* La2ZnIn in P4/mmm, (110) surface, 13.3 Å thick film: rev-vdW-DF2 (remark: doubtful: it includes the strain energy of another functional's geometry) surface energy 0.9 J/m²
* TiTaNbRh in P4mm, (110) surface, 4.5 Å thick film: mBEEF (remark: doubtful: it includes the strain energy of another functional's geometry) surface energy 2.2 J/m²
* KLiCu2Cl4 in I222, (001) surface, 16.0 Å film: DFT (r2SCAN) surface energy 0.1 J/m²
* RuCuAl3 in I4mm, (110) surface, 8.8 Å thick film: DFT-LDA (remark: doubtful: it includes the strain energy of another functional's geometry) surface energy 1.5 J/m²